Computed values

hybrid DFT (HSE06) predicts that nitrogen diffusing interstitially in garnet Y<sub>3</sub>Al<sub>5</sub>O<sub>12</sub> (+3 charge state) (remark: In earlier runs, with structures that HSE06 relaxed itself, its barrier was 1.31 eV, so r2SCAN's may not suit this or the later methods; this method missed its lab check) has a migration energy for three-dimensional diffusion of 1.19 eV.
r2SCAN with HSE06 band edges predicts that a silver-on-potassium substitution in β-salt of tartar (site multiplicity 4, Wyckoff letter e, coordinates 0 0.33 0.25) has a transition level ε(0/+) measured from the VBM of 1.61 eV, a transition level ε(0/+) measured down from the CBM of 4.19 eV, a transition level ε(2-/0) measured from the VBM of 4.20 eV and a transition level ε(2-/0) measured down from the CBM of 1.59 eV.